Calculated properties

Task: estimate the HISS result for Ge replacing Ga near the interface of an amorphous HfO2 layer on amorphous InGa3Zn2O8 (0.6 Å into the amorphous InGa3Zn2O8 from interface 2, at a site bonded to 4 O) (remark: one site in one model; shallow levels aren't counted; includes a wider rearrangement of the stack).
Answer: stable charge q between the valence and conduction band edges of a-InGa3Zn2O8 1 e